With r2SCAN meta-GGA, we obtain for rhombohedral Zr5In2C3 (space group R-3m) a R(450 nm) of 46 %, a R(550 nm) of 50 %, a R(633 nm) of 49 % and a R(650 nm) of 49 %. Calculations on trigonal PtCrRhO6 (space group P-31c) with r2SCAN meta-GGA yield a modulus of the Cr atomic spin moment with SO coupling of 1.87 Bohr magnetons, a modulus of the Rh atomic spin moment with SO coupling of 0.36 Bohr magnetons and a net spin moment with SOC of 1.04 μB per formula unit. Calculations on TiNiP2 (space group P4/nmm) with r2SCAN meta-GGA yield a (ρλ)_max (worst transport axis) of 42.9 ×10⁻¹⁶ Ω m². Calculations on trigonal Eu2H3Cl (space group P-3m1) with r2SCAN meta-GGA yield a magnetic moment per atom of 2.33 μB/atom. With r2SCAN meta-GGA, we obtain for tetragonal CrFe2PtN (space group P4/mmm) a per-atom electron population of the occupied Cr(3d) states of 4.8, an occupied Cr 3d band center relative to the Fermi level of -2.74 eV, a per-atom electron population of the occupied Fe(3d) states of 6.5, an occupied Fe 3d band center relative to the Fermi level of -3.58 eV, a per-atom electron population of the occupied Pt(5d) states of 9.1 and an occupied Pt 5d band center relative to the Fermi level of -3.76 eV. Calculations on cubic Co8IrS8 (space group Fm-3m) with r2SCAN meta-GGA yield a Vzz(Co) of -3.24 ×10²¹ V/m², a cobalt electric field gradient (EFG) asymmetry parameter of 0.14, a size of the Co NMR quadrupolar coupling CQ of 32.9 MHz and a highest-frequency Co NQR line of 7.03 MHz. With r2SCAN meta-GGA, we obtain for Y4CNSe2 (space group P2/m) a per-atom electron population of the occupied Se(4p) states of 4.6 and an occupied Se 4p band center relative to the Fermi level of -4.36 eV. With r2SCAN meta-GGA, we obtain for cubic Co4AlSe8 (space group F-43m) a colour parameter L* of 70, a CIE 1976 a* coordinate of 0.00, a b* of 7 and a chroma C* of 7. Calculations on triclinic AgAu2Al2 (space group P-1) with r2SCAN meta-GGA yield a σ_abs/V for a small spherical nanoparticle in water at λ = 400–700 nm of 13 μm²/μm³ and a σ_abs/V for a small spherical nanoparticle in water at λ = 700–1350 nm of 4.1 μm²/μm³. Calculations on monoclinic Co6OF11 (space group C2) with r2SCAN+U yield a convex hull distance ΔE_hull of 23 meV per atom and a ρ of 4.66 g/cm³. Calculations on monoclinic BiCu(PO4)2 (space group P2_1/m) with r2SCAN+U yield a per-atom electron population of the occupied Bi(6s) states of 1.6, an occupied Bi 6s band center relative to the Fermi level of -8.66 eV, a per-atom electron population of the occupied Bi(6p) states of 1.2, an occupied Bi 6p band center relative to the Fermi level of -5.27 eV, a per-atom electron population of the occupied Cu(3d) states of 9.2 and an occupied Cu 3d band center relative to the Fermi level of -3.51 eV. With r2SCAN meta-GGA, we obtain for YNi2IrB (space group P4/mmm) a Vzz(Y) of 7.12 ×10²¹ V/m², an yttrium electric field gradient (EFG) asymmetry parameter of 0.00, a Vzz(Ni) of -2.02 ×10²¹ V/m², a nickel electric field gradient (EFG) asymmetry parameter of 0.54, a size of the Ni NMR quadrupolar coupling CQ of 7.89 MHz and a highest-frequency Ni NQR line of 4.13 MHz. Calculations on monoclinic Cu3Au7 (space group C2/m) with r2SCAN meta-GGA yield a σ_abs/V for a small spherical nanoparticle in water at λ = 400–700 nm of 30 μm²/μm³ and a σ_abs/V for a small spherical nanoparticle in water at λ = 700–1350 nm of 1.3 μm²/μm³. Calculations on monoclinic AgRuVO6 (space group C2/c) with r2SCAN shifted to the HSE06 gap yield a refractive index extrapolated to infinite wavelength of 3.81, an ion-clamped dielectric constant of 14.5, a n(589 nm) of 3.50, a long-wavelength refractive-index anisotropy of 0.451, a birefringence value (Δn) at λ = 589 nm of 1.397 and an energy at which direct absorption first reaches 1 per micrometre of 1.24 eV. Calculations on orthorhombic SrCa2MoN4 (space group Pbca) with r2SCAN meta-GGA yield an electron DOS mass mde of 2.8 m_0, an electron effective density of states (Nc) at room temperature of 1.2e+20 cm⁻³, a splitting between the lowest and second-lowest conduction bands of 0.00 eV, a mh of 6.2 m_0, a density of states effective mass of holes of 10 m_0 and a valence band effective density of states Nv at room temperature of 8.5e+20 cm⁻³. Calculations on Y4SnSe2 (space group Cmcm) with r2SCAN+rVV10 yield a per-atom electron population of the occupied Y(4d) states of 2.1, an occupied Y 4d band center relative to the Fermi level of -2.45 eV, a per-atom electron population of the occupied Sn(5s) states of 1.4, an occupied Sn 5s band center relative to the Fermi level of -7.52 eV, a per-atom electron population of the occupied Sn(5p) states of 3.2 and an occupied Sn 5p band center relative to the Fermi level of -2.08 eV.